* amorphous SiO2 with 4.1 Si-CH3 per nm², C atom (in a molecule with no bond to the surface; bonded to 2 H, C and Si) of intact adsorbed (3-aminopropyl)triethoxysilane, coverage 0.69 per nm²: r2SCAN ΔSCF on r2SCAN+rVV10 geometries (remark: not checked against measurements; one small patch, and a learned potential made the glass) core-level C 1s binding-energy shift (relative to C bonded to 2 H, C and Si in gaseous APTES) -0.65 eV, initial-state part of the C 1s shift (relative to C bonded to 2 H, C and Si in gaseous APTES) 0.12 eV, final-state (screening) part of the C 1s shift (relative to C bonded to 2 H, C and Si in gaseous APTES) -0.77 eV